DFT results

1. intermetallic TaPd (P4/mmm, No. 123): HSE06 bulk elastic modulus 222 GPa
2. lanthanum germanide La3Ge (I4/mmm, No. 139): PBEsol bulk elastic modulus 48 GPa
3. Ga4BP5 (I-4m2): PBEsol bulk elastic modulus 96 GPa
4. Ni2AuIn2 (P3m1): PBEsol bulk elastic modulus 128 GPa
5. strontium calcium telluride SrCaTe6 (P-4, No. 81): PBEsol bulk elastic modulus 37 GPa
6. intermetallic AgCuSn (I4/mmm, No. 139): PBEsol bulk elastic modulus 89 GPa
7. strontium gold silicide SrAuSi (Pmma, No. 51): PET-OMAD-S (machine-learned potential) bulk elastic modulus 62 GPa
8. Sc4SbGaN2 (P-6m2, No. 187): PET-OMat-S (machine-learned potential) bulk elastic modulus 107 GPa
9. silver silicide Ag4Si (I-42m, No. 121): HSE06 bulk elastic modulus 81 GPa
10. copper niobium oxide CuNb2O6 (P-1, No. 2): PBEsol (remark: not the ground state) bulk elastic modulus 106 GPa
11. yttrium iridium aluminum silicide YIrAl4Si2 (P4/mmm, No. 123): PBEsol bulk elastic modulus 111 GPa
12. LaAgAs (P63/mmc): HSE06 bulk elastic modulus 78 GPa
13. Zn3InAlSe5S (R3, No. 146): PET-OMat-S (machine-learned potential) bulk elastic modulus 39 GPa
14. intermetallic Mg2LaCu2 (I4/mmm, No. 139): PET-OMat-S (machine-learned potential) bulk elastic modulus 54 GPa
15. cesium calcium magnesium phosphide Cs2CaMgP2 (P-4m2, No. 115): PBEsol bulk elastic modulus 25 GPa
16. intermetallic La10CuAu (I4/mmm, No. 139): PBEsol bulk elastic modulus 32 GPa
17. intermetallic Pt2NiZn (Cmmm, No. 65): PBEsol bulk elastic modulus 232 GPa
18. cesium gold zinc telluride CsAuZnTe2 (Cmme, No. 67): HSE06 bulk elastic modulus 16 GPa
19. intermetallic Y3Pd2Ga (P4/mmm, No. 123): PBEsol bulk elastic modulus 87 GPa
20. Zn3Se2Te (P3m1, No. 156): optPBE-vdW bulk elastic modulus 49 GPa
21. ScSbO4 (Cmmm, No. 65): PET-OMAD-S (machine-learned potential) bulk elastic modulus 177 GPa
22. lithium barium silver arsenide LiBa2AgAs2 (P-6m2, No. 187): PBEsol bulk elastic modulus 46 GPa
23. Fr2LiScBr2Cl4 (I4/mmm): PBEsol bulk elastic modulus 22 GPa
24. silver niobium selenide AgNbSe3 (Cmcm, No. 63): PET-OMat-S (machine-learned potential) bulk elastic modulus 64 GPa